At the MACE-MPA-0 (machine-learned potential) level, Sr2IBr3 [P-4m2] shows a shear modulus (Hill average) of 5.28 GPa, a Young's modulus (Hill average) of 14.90 GPa, an elastic constant C11 of 37.16 GPa, an elastic constant C12 of 32.87 GPa, an elastic constant C13 of 12.27 GPa and an elastic constant C33 of 57.57 GPa.